First-principles data

Task: estimate the rev-vdW-DF2//r2SCAN+rVV10 result for the etch step (*O)3Si(OH) + HF(g) + HF(g) → (*O)2SiF(OH) + *OH + HF(g) (HF breaking the Si-O back bond, with a second HF as the proton's relay) on hydroxylated (101) surface of α-cristobalite SiO2 with 4.9 single silanol groups nm⁻² (1.63 nm² surface cell) (remark: not checked against measurements).
Answer: total binding energy of the two co-adsorbed molecules before reaction (negative if bound) -1.24 eV, reaction energy at infinite separation of both reactants and products 0.14 eV, overall reaction energy at the most favorable site found, separated reactants to separated products -0.34 eV and reaction energy with products still adsorbed, relative to the separated reactants -0.43 eV

Q: What does HSE06-D3(BJ)//r2SCAN+rVV10 with a ωB97M-V cluster correction give for the etch step (*Si)(*SiH)2SiH + HF(g) + H2O(g) → (*Si)(*SiH)2SiF + H2(g) + H2O(g) (HF replacing H, with H2O as the proton's relay) on Si(110), with one H on each top Si atom (1.25 nm² cell) (remark: not checked against measurements)?
A: The total binding energy of the two coadsorbed reactants relative to the free molecules and surface (negative if bound) is -0.64 eV, the energy of reaction for infinitely separated reactants and products is -0.94 eV, the relative energy of the adsorbed product state (separated reactants = 0) is -1.21 eV and the E_des (both gaseous products together) is 0.28 eV.